Computed values

compound, symmetry, case, functional, remark, "change in work of separation per W solute atom vs. the undoped crystal, without surface relaxation [eV]", rigid-block cohesive strength estimated at the separation of maximum traction in r2SCAN [GPa], "relative change in peak traction compared with the pure crystal, estimated at the r2SCAN peak opening [%]"
CoSi2, Fm-3m, "cleavage through a sheet of W on Co sites in the (111) plane, fluorite-type structure, 2.05 W per nm² or 1 per 4 primitive cells of the plane, neutral cell, cut between atomic planes 1.53 Å apart, with Si outermost on both sides", RPBE on rescaled r2SCAN geometries, not checked against measurements, -0.21, 24.7, -1.9